Simulation summary

Calculations on the band of the antisymmetric Mo-C stretch of C bonded to Mo and O (mixed with the skeletal bend at C bonded to Mo and O; skeletal bend at Mo bonded to five C and O; 3 modes per cell) at the reacting site after the step Mo(CO)6 → Mo(CO)5* + CO on α-cristobalite SiO2(101) with 4.9 single silanols per nm² (1.6 nm² cell) with rev-vdW-DF2 (remark: such values missed their lab check in r2SCAN+rVV10; the product may have lower forms; less sure, as it couples to atoms that were held) yield a harmonic vibrational frequency (intensity-weighted average) of 366 cm^-1.